DFT results

Crystal; Space group; System; Theory; Outward relaxation of surface O atoms relative to the slab center [angstrom]
(10-12)-oriented hexagonal CuLaO2 surface; P6_3/mmc, no. 194; top layer half a plane of O, then half a plane of O and CuO; r²SCAN; -0.45